Calculated properties

r²SCAN run on YHfZr7Al3 in Amm2 finished: rigidity modulus = 53 GPa, Young's modulus = 135 GPa
r²SCAN+rVV10 run on SrCdSbF in P4/nmm finished: rigidity modulus = 24 GPa, Young's modulus = 63 GPa
r²SCAN run on Ti2AlN (titanium aluminum nitride) in No. 129 finished: rigidity modulus = 93 GPa, Young's modulus = 233 GPa [expt.: Ti2AlN (211 MAX phase, P63/mmc): shear modulus = 120 GPa, Young's modulus = 277 GPa]
r²SCAN run on ScAl7O12 (scandium aluminum oxide) in No. 148 finished: rigidity modulus = 143 GPa, Young's modulus = 359 GPa
r²SCAN run on ScHfOsAl intermetallic in No. 216 finished: rigidity modulus = 78 GPa, Young's modulus = 201 GPa
GGA-PBEsol run on W2Be in I4/mcm finished: rigidity modulus = 167 GPa, Young's modulus = 419 GPa
r²SCAN run on CaHfO3 (calcium hafnium oxide) in No. 161 finished: rigidity modulus = 86 GPa, Young's modulus = 221 GPa
r²SCAN run on Nb6AuIn intermetallic in No. 123 finished: rigidity modulus = 62 GPa, Young's modulus = 167 GPa
r²SCAN run on Fe6Be2H (iron beryllium hydride) in No. 225 finished: rigidity modulus = 60 GPa, Young's modulus = 162 GPa
r²SCAN run on alpha-ditantalum carbide finished: rigidity modulus = 149 GPa, Young's modulus = 378 GPa
r²SCAN run on Mn3Fe2CoNi3 intermetallic in No. 99 finished: rigidity modulus = 64 GPa, Young's modulus = 168 GPa
r²SCAN run on Zr3AlO (zirconium aluminum oxide) in No. 221 finished: rigidity modulus = 5 GPa, Young's modulus = 16 GPa
r²SCAN run on Sr7In3O2 (strontium indium oxide) in No. 65 finished: rigidity modulus = 27 GPa, Young's modulus = 67 GPa
r²SCAN run on HfTiReAl in F-43m finished: rigidity modulus = 71 GPa, Young's modulus = 187 GPa
r²SCAN run on LaCuBeSi2S7 in No. 144 finished: rigidity modulus = 23 GPa, Young's modulus = 57 GPa
r²SCAN run on Sc4CN3 in No. 123 finished: rigidity modulus = 134 GPa, Young's modulus = 328 GPa
r²SCAN run on PdHf3O8 (palladium hafnium oxide) in No. 30 finished: rigidity modulus = 71 GPa, Young's modulus = 186 GPa
r²SCAN run on YGa2 intermetallic in No. 191 finished: rigidity modulus = 63 GPa, Young's modulus = 151 GPa
r²SCAN run on Mn3Fe3Co2Ni4 intermetallic in No. 123 finished: rigidity modulus = 83 GPa, Young's modulus = 213 GPa
r²SCAN run on Ta2N3Cl in No. 12 finished: rigidity modulus = 48 GPa, Young's modulus = 124 GPa
r²SCAN run on Ti7BeB8C2 in No. 164 finished: rigidity modulus = 183 GPa, Young's modulus = 418 GPa
r²SCAN run on ordered Hg0.25Cd0.5Zn0.25S in No. 31 finished: rigidity modulus = 20 GPa, Young's modulus = 54 GPa
r²SCAN run on Sc3MgN (scandium magnesium nitride) in No. 221 finished: rigidity modulus = 61 GPa, Young's modulus = 152 GPa
r²SCAN run on YBiHf2O8 (yttrium bismuth hafnium oxide) in No. 1 finished: rigidity modulus = 77 GPa, Young's modulus = 200 GPa
r²SCAN run on BeZn2P2 (beryllium zinc phosphide) in No. 1 finished: rigidity modulus = 44 GPa, Young's modulus = 111 GPa
r²SCAN run on Ti3P in P42/n finished: rigidity modulus = 87 GPa, Young's modulus = 219 GPa
r²SCAN run on Ti11MoRe2Os2B16 in No. 25 finished: rigidity modulus = 221 GPa, Young's modulus = 521 GPa
r²SCAN run on RaNdFe2O5 in P4/mmm finished: rigidity modulus = 76 GPa, Young's modulus = 195 GPa
r²SCAN run on Mn2FeB2 (manganese iron boride) in No. 119 finished: rigidity modulus = 153 GPa, Young's modulus = 372 GPa
r²SCAN run on spinel magnesium orthogermanate finished: rigidity modulus = 109 GPa, Young's modulus = 271 GPa [expt.: shear modulus = 110 GPa (spinel, single crystal, 298 K)]
r²SCAN run on BiMgZnInO6 in No. 33 finished: rigidity modulus = 51 GPa, Young's modulus = 137 GPa
r²SCAN run on VCo3 intermetallic in No. 221 finished: rigidity modulus = 116 GPa, Young's modulus = 296 GPa